Computed values

According to DFT (r2SCAN), GaAlCl₄ (gallium(I) tetrachloroaluminate) (space group Pnna, no. 52) has an E_f of -1.48 eV/atom.
According to rev-vdW-DF2, LiMoOCl₂F₃ (space group C2/m, no. 12) has a volumetric mass density of 2.95 g/cm3 and a signed distance to the hull of all other phases (positive above) of 36 meV atom⁻¹.
According to r2SCAN+rVV10, Au₄Sn (space group R3̄m, no. 166) has a theoretical bandgap of 0.00 eV.
According to DFT (r2SCAN), a Tb₂InGe₂(211) slab (space group P4/mbm, no. 127) has an E_surf of 0.92 J/m2.
At the DFT (r2SCAN) level, PbNb₂O₆ (lead metaniobate) (space group P3̄1m, no. 162) (remark: with spin-orbit coupling) shows a signed distance to the hull of all other phases (positive above) of 34 meV atom⁻¹.
According to an optimally tuned hybrid (PBE-based), Cu₂ZnSiTe₂S₂ (space group C2, no. 5) has a tuned percentage of short-range HF exchange of 26.4 % and a mean-square spread of the Wannier orbital chosen for optimal tuning of 0.76 Å².
At the DFT (r2SCAN) level, Cu2In6O5Br5 (space group Cmcm) shows a lowest plasma energy ħω_p over all polarisations of 0.18 eV, an intermediate-to-maximum principal plasma frequency ratio of 0.71, an integrated solar absorptance A_sol of an optically flat surface of 70 %, a T_vis (daylight, 200 nm thick film) of 1 %, a LSPR quality factor −ε′/ε″ (λ = 555 nm) of 0.00 and a R(555 nm) of 18 %.
At the DFT (r2SCAN) level, LiThSbO (space group P4/nmm, no. 129) shows a magnetic moment of 0.00 Bohr magnetons per atom.